Simulation summary

When Ta2W2Co (No. 139) is calculated with PET-OMat-S (machine-learned potential) (remark: not the ground state), the elastic stiffness constant C44 is 73.74 GPa, the VRH Poisson's ratio is 0.351, the longitudinal sound velocity v_l (polycrystalline) is 4.534 km s⁻¹, the transverse wave speed c_T in a polycrystalline solid is 2.175 km s⁻¹ and the elastic-constant Debye temperature T_D is 289.3 K.
We ran BEEF-vdW on MnPtS4 (No. 12) and found that its atomic volume is 21.0 Å^3/atom.
When TiFe5 (No. 216) is calculated with vdW-DF-cx (remark: doubtful), the density of states within about 0.2 eV of the Fermi energy is 0.877 states/eV per atom, the spin polarisation in the vicinity of the Fermi level is -25.39 % and the maximum spin magnetic moment on a single atom is 2.834 μ_B.
We ran r²SCAN on RbKH2I4 (No. 97) and found that its atomic volume is 36.5 Å^3/atom.
We ran OFR2 on Sr3In2O4Te2 (No. 166) and found that its density of states within about 0.4 eV of the Fermi energy is 0.258 states/eV per atom.
We ran r²SCAN on Au3In2 (No. 70) and found that its atomic volume is 21.3 Å^3/atom.
When AgCuCdSiSe4 (No. 82) is calculated with r²SCAN, the atomic volume is 24.0 Å^3/atom.
When YNiIn (C2/m) is calculated with GGA-PBEsol, the density of states within about 0.2 eV of the Fermi energy is 0.634 states/eV per atom and the structural energy difference relative to the P-62m form is 33.85 meV atom⁻¹.
We ran r²SCAN on TaAg2 (No. 181) and found that its computed E_gap is 0.00 eV.
We ran r²SCAN on MgPb3Se2Te2 (No. 65) and found that its formation energy per atom is -0.69 eV atom⁻¹.
We ran HSE on Sc2TaC2 (No. 15) (under biaxial strain of -3% in the (001) plane, other dimensions fixed) and found that its computed E_gap is 0.00 eV.
When Sb2GaP3 (Immm) is calculated with r²SCAN, the formation energy per atom is 0.11 eV atom⁻¹.
When BaSrBi4O12 (C2/m) (+0.8% biaxial strain in the (001) plane) is calculated with optPBE-vdW, the computed E_gap is 1.35 eV.
When TiCo6Ge6 (No. 191) (uniaxial strain ε = -1.5% along [0001]) is calculated with r²SCAN, the computed E_gap is 0.00 eV.
When Zr4Ti4CuAg3 (No. 8) (ε_biax = +1.5% in the (010) plane) is calculated with r²SCAN, the atomic volume is 19.0 Å^3/atom.
We ran PET-OMat-S (machine-learned potential) on InAgS (No. 166) and found that its elastic stiffness constant C44 is 7.07 GPa, its VRH Poisson's ratio is 0.376, its longitudinal sound velocity v_l (polycrystalline) is 2.838 km s⁻¹, its transverse wave speed c_T in a polycrystalline solid is 1.266 km s⁻¹ and its elastic-constant Debye temperature T_D is 143.9 K.
When aluminium selenide (Al2Se3) (No. 33) (at 6 GPa) is calculated with evGW0@PBEsol, the computed E_gap is 1.60 eV. As measured, Al2Se3 (defect wurtzite, P63mc) at ambient pressure has a band gap of 3.1 eV (300 K).
When BaAgPO4 (No. 82) is calculated with HSE, the theoretical density is 4.215 g/cm³, the nearest-neighbor distance averaged over all atoms is 1.805 Å, the cell length a is 5.791 Å, the cell length c is 7.992 Å and the average distance from the O site to its first coordination shell is 1.539 Å.
When Ca4N2HCl (No. 166) (at the lattice parameters of Sr4N2HCl) is calculated with HSE, the computed E_gap is 3.18 eV.
We ran optB88-vdW on CrB-type YGe (Cmcm) and found that its formation energy per atom is -0.88 eV atom⁻¹.
We ran HSE on RuCu4Al5 (No. 12) and found that its density of states within about 0.2 eV of the Fermi energy is 0.275 states/eV per atom.
We ran GLLB-SC on C10H14O4Pt (No. 2) (ε_biax = -0.5% in the (001) plane) and found that its computed E_gap is 3.87 eV.
When MgZnZr2P4O16 (No. 12) is calculated with SevenNet-0 (machine-learned potential), the G_VRH is 41.65 GPa, the aggregate Young's modulus Y (VRH) is 100.7 GPa, the VRH Poisson's ratio is 0.209, the longitudinal sound velocity v_l (polycrystalline) is 5.601 km s⁻¹, the transverse wave speed c_T in a polycrystalline solid is 3.397 km s⁻¹ and the elastic-constant Debye temperature T_D is 481.6 K.
When Al8Sn (No. 139) is calculated with PET-MAD-S 1.6 (machine-learned potential), the G_VRH is 23.87 GPa, the aggregate Young's modulus Y (VRH) is 65.21 GPa, the elastic stiffness constant C11 is 111.3 GPa, the elastic stiffness constant C12 is 64.86 GPa, the elastic stiffness constant C13 is 67.16 GPa and the elastic stiffness constant C33 is 109.8 GPa.
When Cd3ZnS3Te (No. 156) (at 3 GPa) is calculated with SG4, the atomic volume is 24.2 Å^3/atom.
When CoFe2Ni5 (No. 65) is calculated with r²SCAN, the density of states within about 0.2 eV of the Fermi energy is 0.500 states/eV per atom, the spin polarisation in the vicinity of the Fermi level is -48.15 % and the maximum spin magnetic moment on a single atom is 3.028 μ_B.
We ran SG4 on LaAg5Se4 (No. 12) (under biaxial strain of +1.6% in the (100) plane, other dimensions fixed) and found that its computed E_gap is 0.00 eV.
When Hg2Mg3Se5 (No. 160) is calculated with r²SCAN, the hole conductivity effective mass (directional harmonic mean) is 0.217 m0.
When CaNiO2 (P4/mmm) is calculated with HSE, the atomic volume is 11.4 Å^3/atom.
When Mg2SOCl2 (C2) is calculated with rev-vdW-DF2, the atomic volume is 18.8 Å^3/atom.
We ran revTPSS on Ti5Al (No. 189) and found that its density of states within about 0.2 eV of the Fermi energy is 0.840 states/eV per atom.
When HgGaSbS (No. 160) is calculated with GGA-PBEsol, the formation energy per atom is -0.21 eV atom⁻¹.